{"compound": "Hg3Se2Te", "space_group": "P3m1, #156", "method": "optPBE-vdW", "wavenumber of the lowest-lying optical phonon at the Brillouin zone centre (negative if imaginary) [1/cm]": 13.62}